Computed values

We ran r2SCAN with HSE06 band edges on an In vacancy in luzonite-type In0.25Ga0.75P (in the growth regime where the defect forms most readily) (remark: further charges may be stable) and found that its formation energy with Fermi level at valence band top (charge -3) is 6.35 eV.

We ran r2SCAN+rVV10 with HSE06 band edges on an As dopant on a Sb site in Sr5Al2Sb6 (Pnma) (Wyckoff 8d, x = 0.17, y = 0.56, z = 0.17, optimal growth conditions for forming this defect) (remark: Its formation energy is below zero at every Fermi level, so either the crystal takes up this defect in bulk, or a competing phase that would limit it isn't listed) and found that its formation energy with Fermi level at valence band top (charge 0) is -0.13 eV.